Simulation summary

We ran r2SCAN+rVV10 on r2SCAN geometries on cleavage on the (110) plane of BaZrO3 [Pm-3m] (cubic perovskite structure, a cut that shares one atomic plane's atoms between the two sides, with O outermost on both sides) (remark: not checked against measurements; this cut was chosen for its relaxed work, and a flat one may break fewer bonds) and found that its rigid work of separation (both faces together, unrelaxed) is 5.02 J/m² and its peak traction (in rigid separation, estimated at r2SCAN's peak opening) is 30.0 GPa.